First-principles data

orthorhombic Tl₂CdBr₃F (#71)
functional: r2SCAN+rVV10
VB1–VB2 splitting: 0.20 eV

monoclinic NaCaPS₄ (#11)
functional: r2SCAN
first-neighbor distance r(P–S): 2.03 Å
first-neighbor distance r(Ca–S): 2.83 Å
first-neighbor distance r(Na–S): 2.93 Å